Calculated properties

Compound	Space group	Method	Remark	Result
Na2CoO2	R-3m	PBEsol	-	elastic modulus C11 68.49 GPa; elastic modulus C12 76.84 GPa; elastic modulus C13 5.27 GPa; elastic modulus C33 48.28 GPa; elastic modulus C44 1.08 GPa; highest spin moment of any atom 2.751 Bohr magnetons
CaS4SeZn4	R3m, #160	PBEsol	doubtful: the cell is unstable against strain in DFT	elastic modulus C11 98.06 GPa; elastic modulus C12 47.47 GPa; elastic modulus C13 40.10 GPa; elastic modulus C33 126.3 GPa; elastic modulus C44 -182.9 GPa